Simulation summary

- As migration along Si³⁺–O–Si⁴⁺ in a-SiO2 with an O vacancy (across bridge 4, Si–O–Si angle 119°, charge state +1): r2SCAN (VASP, relaxed, arrangements: 3) net energy change on hopping 0.840 eV
- O on Ni(111) exposed to 30 L O2 at 200 K: kinetic Monte Carlo on BEEF-vdW (VASP) oxygen surface coverage 0.23 ML
- Σ13(134) Mo grain boundary with O at interstitial site 3, O substituted at the loose site and a vacancy at the tight site: r²SCAN ΔE_seg per defect -1.89 eV, interfacial energy of the grain boundary 0.3 J m⁻², grain boundary excess volume 1.80 Å
- O on Ru(0001) exposed to 1000 L O2 at 250 K: BEEF-vdW (VASP) adsorption energy E_ads of the final O adatoms -1.30 eV, mean adsorption energy of oxygen -2.14 eV